Calculated properties

When GaN (wurtzite), Ca content 4.17% and Sn content 4.17% of cation sites (cell and ions relaxed to zero stress, one Ga44Ca2Sn2N48 SQS cell, single ferroelectric domain) is calculated with r2SCAN meta-GGA (remark: not checked against measurements), the elastic constant C11 is 332 GPa, the elastic constant C12 is 128 GPa, the elastic constant C13 is 98 GPa, the elastic constant C33 is 356 GPa and the elastic constant C44 is 89 GPa.
We ran DFT-LDA on polar Pca2₁ Hf0.5Zr0.5O2 with cation-site Sc and anion-site F fractions of 3.12% and 1.56% respectively (0 GPa, Zr16Hf15ScO63F quasirandom supercell, single configuration, single domain, 1-axis on the long axis, 3-axis on the polarization vector as defined from cubic fluorite) (remark: not checked against measurements) and found that its elastic constant C11 is 414 GPa, its elastic constant C22 is 402 GPa, its elastic constant C33 is 387 GPa, its elastic constant C23 is 136 GPa, its elastic constant C13 is 131 GPa and its elastic constant C12 is 168 GPa.